Within HSE06+SOC, the Si1−xGex (x = 0.5)–Si1−xGex (x = 0.375) heterointerface on a (001) Si0.25Ge0.75 substrate is found to have an electron barrier from the first layer into the second of -0.123 eV, a hole barrier from the first layer into the second of 0.0625 eV, a calculated first layer's gap of 0.826 eV and a calculated second layer's gap of 0.765 eV.
Within HSE06+SOC, the InxGa1−xSb (x = 0.1875)–InxAl1−xSb (x = 0.375) heterointerface on a (001) In0.25Al0.75Sb substrate is found to have an electron barrier from the first layer into the second of 0.722 eV, a hole barrier from the first layer into the second of 0.295 eV, a calculated first layer's gap of 0.232 eV and a calculated second layer's gap of 1.25 eV.
the interface between Ti3SiC2 and InGaAs2(001) was studied in r²SCAN with HSE06 band edges (remark: this method failed a lab check: a barrier's change between two contacts on one III–V crystal; this method failed a lab check: a barrier's change between two nitrides or other such compounds on Si or Ge), where its electron barrier equals -0.279 eV and its hole barrier equals 0.798 eV.
P6_3/mmc MoTe2(0001)/Pn-3m Cu2O(111) was studied in r²SCAN+rVV10, where its work of separation equals 0.655 J/m², its shortest distance across equals 2.62 Å and its interface dipole equals -0.656 eV.
Within HSE06+SOC, Al0.0625Ga0.9375N/Al0.5625Ga0.4375N on GaN(0001) (remark: this method failed a lab check: barrier for holes) is found to have a hole barrier from the first layer into the second of 0.289 eV.
Within r²SCAN+rVV10, Fd-3m Si(100)/P4/nmm BiOBr(001) is found to have a work of separation of 0.278 J/m², a shortest distance across of 2.87 Å and an interface dipole of 0.693 eV.
a bilayer with HfSSe on top of InSe was studied in r²SCAN+rVV10 with HSE06 band edges (remark: this method failed a lab check: barrier for holes), where its hole barrier from the lower sheet into the upper equals -0.279 eV.
the P6_3/mmc MoS2(0001)/P-3m1 La2O2S(0001) heterointerface was studied in r²SCAN+rVV10 with HSE06 band edges, where its valence offset (film less substrate) equals 0.231 eV and its conduction offset (film less substrate) equals -2.41 eV.
Ibam Ba2ZnAs2(010) on P21/c HfO2(11-1) was studied in r²SCAN+rVV10, where its work of separation equals 0.648 J/m², its shortest distance across equals 2.50 Å and its interface dipole equals -1.23 eV.
the P-3m1 La2O2Se(01-11)/P-1 Nb2Se9(001) heterointerface was studied in r²SCAN+rVV10 with HSE06 band edges, where its valence offset (film less substrate) equals 0.104 eV and its conduction offset (film less substrate) equals 1.88 eV.
Within r²SCAN+rVV10 with HSE06 band edges, I4/mcm Ta2B(101)/Pnma SrTa2O6(100) (remark: this method failed a lab check: a barrier's change between two metals on one substrate) is found to have an electron barrier of 0.280 eV and a hole barrier of 4.52 eV.
the P-3m1 Ge2Sb2Te5(0001)/Pmn2_1 Ag3PS4(010) heterointerface was studied in r²SCAN+rVV10 with HSE06 band edges, where its valence offset (film less substrate) equals 0.929 eV and its conduction offset (film less substrate) equals -1.03 eV.